First-principles data

r2SCAN ΔSCF on r2SCAN+rVV10 geometries run on hydroxylated anatase TiO₂(001) slab with 4.7 terminally bound OH per nm² of surface, Ti atom (in C2H8NOTi; bonded to O and N, and to 2 O of the surface) of the adsorbed product of the step (O)2Ti(NMe2)2* + H2O → (O)2Ti(NMe2)(OH)* + HNMe2 (earlier: Ti(NMe2)4 binds at O-H and loses NMe2 as HNMe2, then the grafted group loses NMe2 as HNMe2 to another O-H), at a coverage of 0.78/nm² (remark: not checked against measurements; the real surface's full reconstruction is left out; one NMe2 had taken a further hydrogen beforehand, which the equation doesn't show; the product may have lower forms; less sure, as electrons probably drifted into a level that the hole pulls down; less sure for a transition metal in a compound) finished: core-level Ti 2p3/2 binding-energy shift (relative to Ti bonded to 4 N in gaseous Ti(NMe2)4) = 2.70 eV, final-state (screening) part of the Ti 2p3/2 shift (relative to Ti bonded to 4 N in gaseous Ti(NMe2)4) = -0.44 eV
DD-PBE0 on HSE06 geometries run on diamond (carbon), antimony substitutional (Sb_C), q = 0, S = 1/2, approximately C_3v symmetry (remark: the cell is far too small for this state) finished: total spin-up minus spin-down population of the C atoms = 0.95 electrons, total spin-up minus spin-down population of the Sb atoms = 0.05 electrons
LAK on r2SCAN geometries run on non-crystalline In–Ga–Zn oxide with [In]:[Ga]:[Zn] = 10:1:1, O atom (bonded to 2 In, 1 Ga and 1 Zn; 2.92 Å from the defect) at an O vacancy with one H 2.7 Å away (charge -1; as H on metal; the missing O was bonded to 3 In; the metals nearest to the vacant site are Ga at 1.6 Å, In at 2.1 Å, In at 2.1 Å, In at 2.2 Å and In at 3.9 Å) (remark: such values missed their lab check; a learned potential made the glass; it may ionize in a larger cell; metals trap two of the electrons, and in HSE06 such forms are almost never as stable as charge +1) finished: nuclear quadrupole coupling constant C_Q of ¹⁷O = 2.33 MHz
rev-vdW-DF2 run on reaction ScCp2Cl* → ScCp2* + Cl* on Al/Sc-terminated Al3Sc(111) precovered with 10.3 Sc per nm², in-plane cell area 2.03 nm² (remark: this method missed its lab check on clean surfaces' barriers; the program warned about an electronic state) finished: transition-state level on the energy profile, with the gas-phase reactant as zero = -3.18 eV
PBEsol on HSE06 geometries run on monoclinic zirconium dioxide, barium at the zirconium position (Ba_Zr), charge -1, spin 1/2, about C1 symmetry, nucleus: O with 3 Zr at 2.06 to 2.14 Å, 2.7 Å from the atom with the most spin (remark: this charge is never the stable one) finished: isotropic ¹⁷O HFCC = -3.88 MHz, axial component of the ¹⁷O hyperfine tensor, (A∥ − A_iso)/2 = -5.05 MHz, ¹⁷O nuclear quadrupole coupling e²Qq/h = -0.43 MHz, atomic spin population (Voronoi partitioning) = 0.032 electrons
HSE06 on r2SCAN geometries run on non-crystalline In–Ga–Zn oxide with [In]:[Ga]:[Zn] = 1:3:2, Ga atom (bonded to 4 O; 3.00 Å from the defect) at interstitial H (charge -1; as a hydroxyl; nearest metals Ga at 2.4 Å, Zn at 2.4 Å, In at 2.7 Å, Ga at 3.0 Å and Ga at 3.0 Å) (remark: such values missed their lab check; a learned potential made the glass; metals trap two of the electrons, and in HSE06 such forms are almost never as stable as charge +1) finished: ⁷¹Ga quadrupole coupling constant (C_Q) = -17.9 MHz
optB86b-vdW on r2SCAN geometries run on Mo₂C (dimolybdenum carbide) (Pbcn), vacancy-assisted rhodium migration, Mo-site substitution plus Mo vacancy, a < c < b cell convention (remark: not checked against measurements) finished: binding energy of the solute–vacancy pair (positive values mean binding) = 0.42 eV
HSE run on tetragonal perovskite BTO, gadolinium at the titanium position (Gd_Ti) (remark: the perfect host is probably unstable at 0 K) finished: nearest-neighbor Gd-O distance (charge state +1) = 2.18 angstrom, off-center displacement of Gd (charge state +1) = 0.10 angstrom, nearest-neighbor Gd-O distance (charge state -1) = 2.19 angstrom, off-center displacement of Gd (charge state -1) = 0.08 angstrom
PBEsol ΔSCF on HSE06 geometries run on HfO2/SiO2 on Si(110), Hf atom (bonded to 6 O at 1.97 to 2.34 Å and 1 H at 2.03 Å; bonded to the added H; 1.2 Å into the amorphous HfO2 from the SiO2/HfO2 interface nearest the channel's lower face) at interstitial H (charge -1; 0.6 Å into the amorphous SiO2 from the SiO2/HfO2 interface nearest the channel's lower face) in a stack (remark: atoms' shifts narrowly missed their lab check; one small model of the interface; without the defect, a final state kept from drawing electrons into an empty level; a final state kept from drawing electrons into an empty level; the frozen core made Hf's shifts 21% too large in test molecules) finished: ΔEB(Hf 4f) relative to the same atom in the defect-free system = -0.59 eV, initial-state contribution to the Hf 4f core-level shift relative to the same atom without the defect = -0.43 eV, final-state relaxation contribution to the Hf 4f BE shift vs. the same atom with no defect = -0.16 eV
RPBE run on single Pd atom adsorbed at the B step edge (triangular microfacet) of Ag(111) (remark: the same calculation in r2SCAN+rVV10 missed its lab check on barriers) finished: Ed on the upper terrace (hop mechanism) = 0.041 eV, activation energy for adatom hopping along the foot of the step = 0.336 eV, hopping barrier for interlayer transport down the step, measured from the upper-edge site = 0.559 eV, ΔEES for the hopping mechanism, ETS(descent) − ETS(terrace) = 0.480 eV, step-edge exchange barrier for downward transport, referenced to the adatom at the upper edge = 0.060 eV, Ehrlich–Schwöbel barrier via atomic exchange (saddle-point energy at the step minus that on the terrace) = -0.018 eV
HSE run on GaAs (gallium(III) arsenide), gold at the gallium position (Au_Ga), lowest formation energy configuration for each q finished: isotropic elastic dipole in charge state -2 with the Fermi level at the VBM (positive for lattice expansion) = 2.8 eV
r2SCAN-D4//ωB97X-D3(BJ) run on gas-phase protolysis Ni(CH2CHCH2)Cp + H2O2 → Ni(OOH)Cp + CH3CHCH2 (remark: the same calculation in ωB97M-V missed its lab check on activation energies) finished: H(TS) − H(separated reactants) at 298 K on the triplet (S = 1) surface = 68.5 kJ mol⁻¹
r2SCAN+rVV10 on rev-vdW-DF2 geometries run on clean monoclinic HfO₂(001), ordered monolayer of the carboxylic acid C8H8O2 (R-COOH → RCOO* + H*, R = benzyl, H* on a surface anion), coverage 2.53 molecules nm⁻², 2 per surface cell (remark: not checked against measurements; the surface may rebuild to a lower form; includes a rearrangement of the surface) finished: reaction energy per molecule relative to the uncoated surface and gas-phase molecules (negative = favorable) = -3.46 eV
HSE06 on r2SCAN geometries run on indium zinc oxide (amorphous, 5 In per 1 Zn), O atom (bonded to 3 In and 1 Zn at 2.04 to 2.28 Å), pristine structure from quench run 6 (remark: such values missed their lab check; a learned potential made the glass) finished: nuclear quadrupole coupling constant C_Q of ¹⁷O = -3.23 MHz
PBE0-D3(BJ) on r2SCAN+rVV10 geometries run on amorphous MgSiO3, reaction Si-O + H2 → Si-H + H-O of one molecule with one Si-O bond, at one 1.56 Å bond picked for a low transition state, with the attacked Si bonded to 4 O, and the leaving O to 1 Si and 1 Mg at an angle of 144° to the bond (remark: not checked against measurements; a learned potential made the glass; the search is unsure in glasses with a metal) finished: reactant complex energy with respect to the isolated molecule and the empty glass = -0.16 eV
r2SCAN+rVV10//rev-vdW-DF2 run on *PF₃ → *PF₂ + *F on the Al/Ru-terminated RuAl(110) facet (remark: not checked against measurements; the slab's lower magnetic state isn't used) finished: surface reaction energy ΔE, each adsorbate in its own cell = -0.46 eV
transition-state theory on RPBE//r2SCAN+rVV10 run on amorphous Ta₂O₅ with 4.7 OH groups per square nanometer, reaction O-H* + O-AlCl2* → (O)2AlCl* + HCl (later ligand exchange; following O-H* + AlCl3 → O-AlCl2* + HCl; the grafted Al is bonded to one O and two OH of the surface), A = 1.27 nm² per surface cell (remark: r2SCAN+rVV10 missed its lab check on barriers; one patch of a glass that a learned potential made; the products lie above the transition state) finished: log10[k(100 °C)/s⁻¹] = 2.3, log10[k(200 °C)/s⁻¹] = 4.6, log10[k(300 °C)/s⁻¹] = 6.1, log10[k(400 °C)/s⁻¹] = 7.1
r²SCAN run on AlN (aluminum nitride), nitrogen–aluminum divacancy (V_N–V_Al), total magnetization (μB): 1 for q = +1, 0 for q = 0, metastable minimum for q = 0 finished: configuration coordinate displacement ΔQ for the +1/0 transition = 1.05 amu^½ Å, peak atomic displacement for the +1/0 charge-state pair = 0.09 angstrom
r²SCAN run on amorphous In-Ga-Zn oxide (In:Ga:Zn = 1:3:6), O atom (bonded to 1 In, 1 Ga and 1 Zn; 2.32 Å from the defect) at interstitial H (charge -1; as H on metal; nearest metals Zn at 1.7 Å, Zn at 1.7 Å, Ga at 2.9 Å, Zn at 3.1 Å and Ga at 3.4 Å) (remark: such values missed their lab check; a learned potential made the glass; usually not the lowest form at this charge) finished: nuclear quadrupole coupling constant C_Q of ¹⁷O = 5.63 MHz, η (EFG) = 0.60
ωB97M-V//ωB97X-D3(BJ) run on gas-phase Mn(CO)₅⁺ production via e⁻ + Mn(CF₃)(CO)₅ → Mn(CO)₅⁺ + CF₃ + 2e⁻ (remark: not checked against measurements) finished: reaction threshold energy from thermochemistry at 0 K = 9.76 eV
r²SCAN run on wurtzite ZnO doped with Na on 8.33% of cation sites and charge-compensated by vacancies on 4.17% of the O sites, fully relaxed, single Zn₄₄Na₄O₄₆ SQS, single domain (remark: not checked against measurements) finished: piezoelectric stress constant e33 = 1.14 C m⁻², piezoelectric stress constant e31 = -0.54 C m⁻², piezoelectric stress constant e15 = -0.45 C m⁻², piezoelectric modulus e31,f of a laterally clamped film = -1.11 C m⁻²
PBEsol on rescaled r2SCAN geometries run on RhSi (Pnma), free-standing 0.77 nm thick (010) film, 5 atomic layers (remark: functionals differ widely on its moments) finished: density of states at the Fermi level = 0.629 states/(eV atom)
HISS run on HfZrO₄ (HZO) (Pc), tantalum at the hafnium position (Ta_Hf), M_tot = 1 μ_B at q = 0, M_tot = 2 μ_B at q = -1 finished: configuration coordinate displacement ΔQ for the 0/-1 transition = 1.37 amu^½ Å, peak atomic displacement for the 0/-1 charge-state pair = 0.14 angstrom
HSE run on β-silicon nitride (P6₃/m), hydrogen–vacancy complex (Hᵢ–V_N), on N bonded to 3 Si at 1.73 Å on average, magnetization 0 μB per cell at charge +2 and 1 μB per cell at charge +1 (remark: one charge is never the lowest (negative U); such values missed their lab check) finished: PL FWHM (0 K, electron capture, initial charge +2) = 0.43 eV